stannite-type Cu2ZnSnS4, point defect Ta_{Zn}, sublattice concentration 1/4 by r2SCAN => cell parameter a 5.536 Å, c 10.64 Å, mean dopant–neighbour distance over the 4 closest atoms 2.295 Å, ΔV_atom/V_atom 2.870 %